PBEsol gives BaAuInAs$_2$ (P3m1) (ε_[0001] = +1.5%, uniaxial) (remark: without LO-TO splitting) an ω$_{max}$(Γ) of 197 1/cm.